Simulation summary

We ran RPBE + a wind-force scattering model on the exchange of a solute Cu atom with a neighboring W vacancy in tungsten (#229) (jump vector (0.5, 0.5, 0.5) in fractional coordinates, jump length 2.74 Å) (remark: the same calculation in r2SCAN missed its lab check; its sign is often wrong in transition metals) and found that its electron-wind coefficient K, the wind's effective charge times the resistivity (negative if pushed along the electron flow) (current along the jump) is -78 μΩ cm.
We ran r2SCAN+rVV10 on W(CO)6 on TiN(111) with surface NH groups at full coverage in the next nitrogen lattice positions (associative (non-dissociative) adsorption at 1.08 nm⁻²) (remark: an idealized termination) and found that its net Bader charge on the adsorbate is -0.16 e and its work function change on adsorption is 0.61 eV.
When Si-terminated Mo3Si(110) with subsurface interstitial F (F coverage of 1.5 atoms/nm², most favorable site at most 2.15 Å beneath the surface) is calculated with rev-vdW-DF2, the vibrational frequency of F in the fixed host (lowest of three modes) is 223 cm⁻¹, the vibrational frequency of F in the fixed host (middle of three modes) is 299 cm⁻¹ and the vibrational frequency of F in the fixed host (highest of three modes) is 396 cm⁻¹.
We ran r2SCAN on an In atom (bonded to 6 O; 3.86 Å from the defect) at an O vacancy holding one H (charge +1; as H on metal; the missing O was bonded to 2 Ga and 1 Zn; nearest metals Ga at 1.8 Å, Zn at 1.8 Å, Ga at 2.9 Å, Zn at 3.8 Å and Ga at 3.9 Å) in amorphous InGaZnO4 (remark: such values missed their lab check, which had only other elements; a learned potential made the glass) and found that its quadrupole coupling C_Q of ¹¹⁵In is 95 MHz and its field-gradient asymmetry η is 0.46.
We ran CCSD(T)-corrected RPA+rSE//r2SCAN+rVV10 on CO adsorbed on α-cristobalite SiO2(101) with 4.9 single silanols per nm² (coverage 0.61 per nm², intact) (remark: this method missed its lab check) and found that its adsorption energy (negative if bound) is -0.18 eV.
We ran optB88-vdW on rev-vdW-DF2 geometries on an ordered monolayer of the alcohol C18H38O (R-OH → RO* + H*, R = octadecyl, H* on a surface anion) on bare (-111) surface of the monoclinic polymorph of HfO2 (4.58 molecules per square nanometre, with 2 in the computational cell) (remark: not checked against measurements; protons moved, so the layer isn't quite the equation's product) and found that its reaction energy per molecule (from the uncoated surface and the gas, negative if favourable) is -3.46 eV.
We ran scalar-relativistic r2SCAN on an isolated system of one neutral phosphorus atom and one neutral lead atom (in the lowest electronic state located) and found that its highest occupied orbital energy (1.3 Å apart) is -4.34 eV, its highest occupied orbital energy (1.4 Å apart) is -4.67 eV, its highest occupied orbital energy (1.5 Å apart) is -5.02 eV, its highest occupied orbital energy (1.6 Å apart) is -5.37 eV, its highest occupied orbital energy (1.8 Å apart) is -5.98 eV and its highest occupied orbital energy (2 Å apart) is -6.01 eV.
We ran r2SCAN on an O atom (bonded to 1 In, 1 Ga and 1 Zn; 3.70 Å from the defect) at an O vacancy (charge 0; the missing O was bonded to 3 In; nearest metals In at 1.8 Å, In at 2.0 Å, In at 2.6 Å, Ga at 3.4 Å and Ga at 4.0 Å) in a-InGaZnO (In:Ga:Zn = 1:2:1) (remark: not checked against measurements; a learned potential made the glass; includes a lasting rearrangement of the glass; with the core hole its sign may differ) and found that its initial-state O 1s binding-energy shift (relative to its element's mean in the defect-free film) is -0.23 eV and its initial-state O 1s binding-energy shift (relative to the same atom without the defect) is -0.26 eV.
We ran r2SCAN+rVV10 on the band of the skeletal bend at N bonded to two C and Hf (mixed with the skeletal bend at Hf bonded to three N and O; 2 modes per cell) at the reacting site after the step O-H* + Hf(NEtMe)4 → O-Hf(NEtMe)3* + HNEtMe on Si(100)-(2×1), with one OH and one H on each dimer, and every OH on the same side of the row (1.2 nm² cell) (remark: the product may have lower forms) and found that its share of the named motion in the band is 37 %.
We ran HSE06 on wurtzite AlN with Zn on 16.7% of the cation sites and Ge on 16.7% of the cation sites (stress-free, one quasi-random Al32Zn8Ge8N48 cell, single domain) (remark: not checked against measurements) and found that its elastic constant C11 is 371 GPa, its elastic constant C12 is 132 GPa, its elastic constant C13 is 102 GPa, its elastic constant C33 is 376 GPa and its elastic constant C44 is 106 GPa.
When the reaction Ru(EtCp)(dmpd)* + O* → Ru(CH3C(CH)CHC(CH2)CH3)(EtCp)* + OH* on Ru(0001) precovered with 5.0 O per nm² (1.59 nm² cell, dmpd: 2,4-dimethylpentadienyl) is calculated with r2SCAN+rVV10//rev-vdW-DF2 (remark: the same calculation in rev-vdW-DF2 missed its lab check on clean surfaces' barriers; the clean surface's cell may differ in width), the energy of the transition state less that on the clean surface, both relative to the gas is 0.75 eV.
We ran PBEsol ΔSCF on HSE06 geometries on an N atom (bonded to 2 Al at 1.89 to 1.92 Å and 2 Ga at 1.94 to 1.96 Å; 1.9 Å from the defect's centre; 1.3 Å into the Al0.25Ga0.75N from the interface at the metal face (0001) of Al0.25Ga0.75N) at an Al dangling bond (backed by three N) (charge 0; spin moment 1 μB; 0.7 Å into the Al0.25Ga0.75N from the interface at the metal face (0001) of Al0.25Ga0.75N) in a stack of Si3N4 on the polar faces of Al0.25Ga0.75N (remark: atoms' shifts narrowly missed their lab check; one small model of the interface; the mean of any spin-split line) and found that its core-level N 1s binding-energy shift (relative to the mean line inside the Al0.25Ga0.75N without the defect) is -0.16 eV.
When sulfur incorporated on the silicon sublattice (S_Si) in α-molybdenum disilicide (#139) is calculated with PBEsol (remark: not checked against measurements), the lowest principal value of the elastic dipole (positive if it expands the crystal) is -1.9 eV, the middle principal value of the elastic dipole (positive if it expands the crystal) is 1.7 eV and the highest principal value of the elastic dipole (positive if it expands the crystal) is 1.7 eV.
When a Ga atom (bonded to 4 O; 3.64 Å from the defect) at an O vacancy holding two H (charge 0; as two H on metals; the missing O was bonded to 4 Zn; nearest metals Zn at 1.9 Å, Zn at 2.0 Å, Zn at 2.1 Å, Zn at 2.1 Å and Zn at 3.7 Å) in a-InGaZnO (In:Ga:Zn = 1:1:4) is calculated with HSE06 on r2SCAN geometries (remark: such values missed their lab check; a learned potential made the glass; includes a lasting rearrangement of the glass), the quadrupole coupling C_Q of ⁷¹Ga is 22.9 MHz.
We ran r2SCAN on Zn/Ta co-doped zinc-blende GaN (4.17% Zn and 2.08% Ta, as fractions of cation sites) (cell and ions relaxed to zero stress, single Ga45Zn2TaN48 SQS cell) (remark: the same calculation in HSE06 missed its lab check) and found that its calculated band gap (counting any defect levels) is 1.51 eV.
When the reaction RuO4 → RuO4(H)* (in which the surface's Si-H bond parts, with what it took from the surface in brackets) on β-Si3N4(0001) with 6.0 Si-H and 6.0 NH per nm² (1.50 nm² cell) is calculated with r2SCAN+rVV10, the length of the new O-Si bond in the product is 1.66 Å and the length of the new O-H bond in the product is 0.98 Å.